Simulation summary

Crystal; Symmetry; Case; Method; E_f [eV/atom]
cubic U₂Rh₆B; Fm-3m; without spin polarization; r2SCAN; -0.7
triclinic B₅SeS₄; P-1; -; r2SCAN; -0.4